DFT results

Compound  Space group  Theory  Mean atomic volume [Å³/atom]
Al5Sr4Ge6  No. 36  r2SCAN meta-GGA  23.8
ScAgCaTe3  No. 63  r2SCAN+rVV10  27.5
Sr4RaSe5  No. 12  r2SCAN+rVV10  32.2
NpTl2Br2Cl4  No. 12  r2SCAN+U  32.9